Calculations on amorphous Ga13In9Te14Se64 with DFT-r2SCAN (remark: a learned potential made the glass) yield an ε(0) of 15.1.
With r²SCAN with HSE06's shift, we obtain for amorphous Hf91Te9 oxide (remark: a learned potential made the glass) a calculated band gap energy by the Tauc method of 4.82 eV and a n(633 nm) of 2.093.
With DFT-r2SCAN, we obtain for amorphous Ge19S81 (remark: a learned potential made the glass) an ε(0) of 5.23.
With r²SCAN with HSE06's shift, we obtain for amorphous Al41Si30B17Sr12 oxide (remark: a learned potential made the glass) a calculated band gap energy by the Tauc method of 6.41 eV and a n(633 nm) of 1.567.
Calculations on amorphous Si0.57Ta0.43O1.839N0.251 with DFT-r2SCAN (remark: a learned potential made the glass) yield a formation energy per atom of -2.642 eV atom⁻¹.
Calculations on amorphous Sn65Ge30Ga5 oxide with DFT-r2SCAN (remark: a learned potential made the glass) yield an ε(0) of 13.7.
Calculations on amorphous Sb10Te57Se33 with r²SCAN with HSE06's shift (remark: a learned potential made the glass) yield a n(1550 nm) of 4.444.
Calculations on amorphous 63.1SiO2·21.4BaO·7Al2O3·8.6ZrO2 with DFT-r2SCAN (remark: a learned potential made the glass) yield an ε(0) of 8.00.